DFT results

Crystal, Symmetry, Case, Method, Remark, Magnetic moment [μ_B/atom]
FePt₂(11-20), "P6₃/mmc, No. 194", 8.6 Å thick, PBEsol, -, 1.32
MnBiO4, I41/amd, "(110) surface, 7.7 Å film", HISS, -, 0.33
ErTl, "Pm-3m, No. 221", -, r2SCAN, -, 1.43
MnFe2PdNi2, -, "(110) film, about 7 Å thick (on the ordered crystal's own axes), with Pt for the outermost Mn", LDA, -, 1.53
Pd₄Fe₃Pt₅Co₄Ni₄, "I4mm, No. 107", -, r2SCAN, -, 1.12
MnRhCoSi, F-43m, -, PBEsol, -, 1.25
Ti₄IrCu, -, "(110) slab, ~8 Å thick, outermost Cu replaced by Au", HSE06, -, 0.24
CsCrSe2, R-3m, "(11-20) surface, 9.6 Å film", LDA, -, 0.75
MnSeF, P3m1, -, rev-vdW-DF2, -, 1.33
CoIn₂(0 1 0), "Fddd, No. 70", 4.7 Å thick, r2SCAN, -, 0.52
ZnVO₃, "P-1, No. 2", -, MS1, -, 0.20
TaRuCo(10-10), "P6₃/mmc, No. 194", 7.3 Å thick, PBEsol, -, 0.15
CoNiGe, -, "(10-10) slab, thickness ≈ 11 Å, indices referred to the ordered cell", HSE06, -, 0.56
Li₂NiO₂, -, "(0001) slab, ~10 Å thick, outermost Li replaced by Na", PBEsol, -, 0.36
MnFe3Ni, I4mm, "(110) surface, 3.9 Å film", PBEsol, doubtful, 1.27
VMo2, I4/mmm, "(001) surface, 4.6 Å film", LDA, -, 0.00
MgLa₂IrO₆(0 1 0), "P2₁/c, No. 14", 5.6 Å thick, PBEsol, -, 0.10
Fe₃Al₂B₂(1 1 0), "Cmmm, No. 65", 14.2 Å thick, PBEsol, -, 0.37
FeCo₄Pt(10-10), "P6/mmm, No. 191", 6.9 Å thick, PBEsol, -, 1.70
Co₂Ru₄Ge₂Si, "Amm2, No. 38", -, r²SCAN+rVV10, -, 0.63
MoNiB2, -, "(001) film, about 13 Å thick (on the ordered crystal's own axes), with Co for the outermost Ni", HSE06, -, 0.11
Li₃SbNi₂O₆(0 1 0), "C2/m, No. 12", 8.9 Å thick, r²SCAN+rVV10, -, 0.33
Fe₂Al(0001), "P-3m1, No. 164", 12.7 Å thick, v2-sregTM, -, 1.44
copper molybdate-III, -, -, PBEsol+SOC, not the ground state, 0.16